First-principles data

| Compound | Space group | Case | Functional | Lowest ω_opt(Γ) (< 0 if imaginary) [cm-1] | Mean electronic dielectric constant ε_∞ | Static refractive index n(0) averaged over directions |
|---|---|---|---|---|---|---|
| CsC₂O₂ | C2/m, no. 12 | +2.4% uniaxial strain along [010], other dimensions held | DFT (r2SCAN) | 51.43 | 2.609 | 1.615 |